Computed values

When Hf15PdN16 (space group Fmm2) is calculated with r2SCAN-L, the near-Fermi-level density of states (DOS, window half-width ≈ 0.4 eV) is 0.286 states/eV per atom.

When neutral v_Nb (site 1 of 3) in intermetallic Nb5Ir7 (space group Pmm2, no. 25) (24-atom cell) is calculated with GGA-PBEsol, the near-Fermi-level density of states (DOS, window half-width ≈ 0.4 eV) is 0.780 states/eV per atom.

We ran HSE on the (110) surface of Y5RhPd4 (space group P4/mmm) (4.9 Å film) and found that its calculated energy band gap is 0.00 eV.

We ran r²SCAN on neutral Y_Rh (site 2 of 3) in lanthanum yttrium rhodium antimonide La2YRh4Sb3 (space group P-4m2, no. 115) (30-atom cell) and found that its avg. 1NN radial relaxation around the defect (+ outward, − inward) is 0.216 Å and its largest displacement magnitude among host-lattice atoms is 0.246 Å.

We ran LDA on the (010) facet of CsHgBrI2 (space group P2_1/m, no. 11) (16.8 Å film) (remark: doubtful: it includes the strain energy of another functional's geometry) and found that its surface energy per unit area is 0.11 J/m².

When C_N in AgH3NBr (space group P2_1/m, no. 11) (1 in 12) is calculated with r2SCAN+D3(BJ), the net magnetic moment of the simulation cell (spin only) is 1 Bohr magnetons and the highest spin magnetic moment among all atomic sites is 0.138 Bohr magnetons.

When Se substituting for C in V2GaC (space group P63/mmc) (1 in 8) is calculated with SevenNet-0 (machine-learned potential), the substitution energy E_sub is 2.39 eV.

We ran HSE06+D3(BJ) on CdHgV2O6 (space group P1) (remark: doubtful: the cell and its end members may not have kept one structure) and found that its mixing enthalpy with respect to P-1 HgVO3 and P-1 CdVO3 is -33.12 meV per atom.

We ran HSE12s on the (10-10) facet of intermetallic Ca2YGa6 (space group P6/mmm, no. 191) (6.3 Å film) and found that its calculated energy band gap is 0.00 eV.

When a sheet of hafnium platinum selenide HfPt3Se8 (space group C2/m, no. 12) (2 layers) is calculated with HSE06+D3, the calculated energy band gap is 1.12 eV.

When N_O (site 2 of 4) in Na2BSO4F3 (space group P-1, no. 2) (12.5% N) is calculated with r²SCAN, the net magnetic moment of the simulation cell (spin only) is 1 Bohr magnetons and the highest spin magnetic moment among all atomic sites is 0.522 Bohr magnetons.

We ran LDA on ScTiAg4 (space group P4/mmm) and found that its near-Fermi-level density of states (DOS, window half-width ≈ 0.2 eV) is 0.501 states/eV per atom, its electron spin polarization in an energy window around E_F is 14.64 % and its highest spin magnetic moment among all atomic sites is 0.546 Bohr magnetons.

We ran HSE on the (11-20) facet of iridium boride IrB3 (space group P6_3/mmc, no. 194) (7.3 Å film) and found that its near-Fermi-level density of states (DOS, window half-width ≈ 0.2 eV) is 0.253 states/eV per atom.

We ran GGA-PBEsol on the (110) facet of intermetallic Sc4ZrAg5 (space group P4/mmm, no. 123) (9.5 Å film) and found that its work function Φ is 3.69 eV.

When a sheet of Sn2Se3 (space group R-3m) (1 layer) is calculated with rVV10, the energy of cleavage is 0.46 J/m².

When Ba2SiSe3S (space group P2_1, no. 4) is calculated with HSE, the calculated energy band gap is 3.60 eV.

We ran r²SCAN on RhPd6Pt2 (space group Immm) and found that its atomic volume is 14.8 Å³/atom.

We ran GGA-PBEsol on the (100) facet of intermetallic Cu3In (space group I4/mmm, no. 139) (9.5 Å film) and found that its near-Fermi-level density of states (DOS, window half-width ≈ 0.2 eV) is 0.347 states/eV per atom.

We ran GW (G0W0@r2SCAN) on a neutral B vacancy in GaAl4BN6 (space group P3) (72-atom cell) and found that its calculated largest energy gap near the Fermi level is 2.947 eV and its calculated occupied-unoccupied gap is 1.843 eV.

When the (110) facet of intermetallic TiW4 (space group I4/m, no. 87) (14.9 Å film) is calculated with r²SCAN, the near-Fermi-level density of states (DOS, window half-width ≈ 0.2 eV) is 0.734 states/eV per atom.

When a neutral Cu vacancy in Rb2KCu3As2 (space group R-3m) (32-atom cell) is calculated with r²SCAN, the avg. 1NN radial relaxation around the defect (+ outward, − inward) is 0.016 Å and the largest displacement magnitude among host-lattice atoms is 0.323 Å.

When neutral Si_i in Si5C (space group P2/m, no. 10) (24-atom cell) is calculated with r²SCAN, the largest displacement magnitude among host-lattice atoms is 1.185 Å.

When Eu_La in orthorhombic lanthanum gallium oxide (space group Pnma, no. 62) (1 in 8) is calculated with GGA-PBEsol, the net magnetic moment of the simulation cell (spin only) is 6 Bohr magnetons and the highest spin magnetic moment among all atomic sites is 6.005 Bohr magnetons.

We ran MACE-MPA-0 (machine-learned potential) on Hf6Nb6SnSi3 (space group R-3) and found that its B_0 is 152 GPa.